Calculated properties

When a (0 0 1)-oriented Li₂NbNi₅Sb₂ surface (space group I4/mmm, #139) (spin polarisation off) is calculated with DFT (r2SCAN), the surface energy is 0.27 J m⁻².